We ran HSE06 (partly with r²SCAN force constants) + T-matrix and Boltzmann transport on H on O's site in α-Al2O3 (R-3c) (charge -2, 1 unpaired electron, H relaxed off the site, like an interstitial beside a vacancy, no free-carrier scattering, 1e20 defects/cm³, averaged over directions) (remark: the same calculation in r2SCAN missed its lab check on dopants that give free carriers; the defect's scattering is probably a little low; leaves out scattering by the defect's spin or reorientation) and found that its κ_lat at 300 K with the defect modeled as a pure force-constant perturbation is 23.9 W m⁻¹ K⁻¹.
We ran HSE06 (partly with r²SCAN force constants) + T-matrix and Boltzmann transport on interstitial Si in bixbyite In2O3 (Ia-3) (charge +4, no free-carrier scattering) (remark: the same calculation in r2SCAN missed its lab check on dopants that give free carriers; the defect's scattering is probably a little low; rough, as it's largely extrapolated to long waves) and found that its lattice thermal conductivity at 300 K for a defect concentration of 1 × 10²¹ cm⁻³ is 3.99 W m⁻¹ K⁻¹.
We ran HSE06 (partly with r²SCAN force constants) + T-matrix and Boltzmann transport on Cr on Zn's site in wurtzite ZnO (P63mc) (charge +2, 2 unpaired electrons, no free-carrier scattering, 1e20 defects/cm³, averaged over directions) (remark: the same calculation in r2SCAN missed its lab check on dopants that give free carriers; the defect's scattering is probably a little low; leaves out scattering by the defect's spin or reorientation) and found that its lattice contribution to thermal conductivity at 300 K including boundary scattering with L_b = 20 nm is 9.02 W m⁻¹ K⁻¹, its lattice contribution to thermal conductivity at 300 K including boundary scattering with L_b = 100 nm is 16.9 W m⁻¹ K⁻¹ and its lattice contribution to thermal conductivity at 300 K including boundary scattering with L_b = 1000 nm is 28.5 W m⁻¹ K⁻¹.
We ran HSE06 (partly with r²SCAN force constants) + T-matrix and Boltzmann transport on H_C in 4H-CSi (4H, C k site, -1 charge state, off-center H, free-carrier scattering neglected, defect concentration 1×10²⁰ cm⁻³) (remark: the same calculation in r2SCAN missed its lab check on dopants that give free carriers; the defect's scattering is probably a little low; from a small supercell, whose images affect the defect strongly; rough, as an atom is too loosely held to be harmonic) and found that its 300 K lattice thermal conductivity k_⊥c is 93.3 W m⁻¹ K⁻¹ and its c-axis lattice thermal conductivity κ_L at 300 K is 99.4 W m⁻¹ K⁻¹.